Simulation summary

r2SCAN+rVV10 gives a single Mn adatom on bare TaC(100) a dTS(ad–C), shortest, lowest-barrier hop of 2.47 angstrom, a height above the topmost atom of the clean surface at the saddle point of the lowest-barrier hop of 1.97 angstrom, a Bader charge at the transition state for the most favourable hop of 0.29 e and a size of the adatom's Hirshfeld spin moment at the activated state of the easiest hop of 4.62 μB.
r2SCAN+rVV10 gives a single Ta adatom on bare TiC(100) a shortest interatomic distance to C at the equilibrium adsorption site (lowest in energy) of 2.00 angstrom, a height h at the preferred adsorption site, above the top atom of the clean surface of 1.72 angstrom, a QTAIM (Bader) charge at the minimum-energy site of 0.86 e and an absolute Hirshfeld spin moment of the adatom at its most stable site of 0.00 μB.